Calculated properties

We ran r2SCAN on Ga4CO4 in I-4, #82 and found that its softest optical mode frequency at q = 0 (negative if unstable) is 157.9 cm^-1, its orientationally averaged electronic relative permittivity εr,∞ is 4.088, its static refractive index n(0) averaged over directions is 2.022 and its refractive index difference ne − no is 0.043.

When Al2Si in P4/nmm, #129 is calculated with PET-OMAD-S (machine-learned potential), the E_f is 0.11 eV per atom.

When LiAt in F-43m is calculated with r2SCAN (remark: without LO-TO splitting), the ω_max(Γ) is 246 cm^-1.

When CsSrCO3F in P-6m2 (+1.5% biaxial strain in the (11-20) plane, other dimensions held) is calculated with HSE06, the calculated electronic band gap is 5.95 eV.

We ran SevenNet-0 (machine-learned potential) on Bi3O4I in P4/mmm, #123 and found that its E_f is -1.21 eV per atom.

When SrAgSi3 in I4mm, #107 ((110)-plane biaxial strain: +1.2%) is calculated with r2SCAN (remark: without LO-TO splitting), the ω_max(Γ) is 347 cm^-1.

When Sc2ZrIn in P4/mmm (+2% biaxial strain in the (001) plane, other dimensions held) is calculated with LDA, the softest optical mode frequency at q = 0 (negative if unstable) is 104.1 cm^-1.

We ran rMS-RPBEl on IrPt2Zn in P4/mmm, #123 and found that its mean atomic volume is 14.3 Å3/atom.